Compound	Space group	Case	Theory	Remark	Share of the ballistic conductance in the majority spin channel [%]
IrAl	Pm-3m	free-standing 0.96 nm diameter [111] nanowire, 28 atoms per repeat, as Al14Ir14, 300 K, current along the wire	r2SCAN	not checked against measurements; magnetic here, unlike the bulk, perhaps spuriously; functionals differ widely on its moments; another spin state competes	26
nickel monosilicide (NiSi)	Pnma	freestanding 0.84-nm-thick (001)-oriented thin film, 12-atomic-layer slab, both surfaces Si-terminated, unrelaxed spacing of 0.59 Å to the subsurface Ni layer, T = 300 K, transport along [010]	r2SCAN	not checked against measurements; magnetic here, unlike the bulk, perhaps spuriously; another spin state competes	56